First-principles data

vapor-phase MnH(CO)2 splitting into neutral MnH(CO) and CO fragments
functional: B2GP-PLYP-D3(BJ)//ωB97X-D3(BJ)
remark: not checked against measurements; a ground state's spin is unsure; spin-contaminated
bond dissociation energy D_0: 0.67 eV